Simulation summary

o-HfO2 [Pca21, #29], Si-vacancy pair (SiHf–VO), charge +1, spin 1/2, on the O site with 4 Hf at a mean 2.18 Å, about C1 symmetry, nucleus: Hf with 6 O at 2.05 to 2.24 Å, 3.37 Å from the atom with the most spin / PBEsol on HSE06 geometries (remark: hardly checked against measurements for such a metal; the electron may be partly the host's own; the orbital term is left out, and may be large; the isotropic part lacks core polarization) / Hf-177 isotropic HFCC: 27.1 MHz / axial part (A∥ − A_iso)/2 of the ¹⁷⁷Hf hyperfine tensor: 7.52 MHz